Calculations on a Mn_Hf center in monoclinic HfO2 (charge +2, spin 5/2, about C1 symmetry, nucleus: Hf with 7 O at 2.02 to 2.29 Å, 3.89 Å from the atom with the most spin) with HSE06 hybrid DFT (remark: hardly checked against measurements for such a metal; the isotropic part lacks core polarization) yield a smallest-magnitude principal value of the ¹⁷⁷Hf hyperfine tensor of -5.04 MHz, a ¹⁷⁷Hf A-tensor eigenvalue of intermediate magnitude of -5.40 MHz and a largest-magnitude principal value of the ¹⁷⁷Hf hyperfine tensor of -5.73 MHz.